Calculated properties

r2SCAN gives a 2D form of tin zinc oxide (Sn<sub>2</sub>ZnO<sub>3</sub>) (biaxially strained in plane by +4%) (remark: doubtful: it relaxed to a cell whose proportions differ from the given one's by over 8%; without LO-TO splitting) a maximum zone-center phonon frequency (no LO-TO splitting) of 539 1/cm.
RPBE gives C15 SrPd<sub>2</sub> (in the unit cell of SrRh<sub>2</sub>) (remark: without LO-TO splitting) a maximum zone-center phonon frequency (no LO-TO splitting) of 221 1/cm.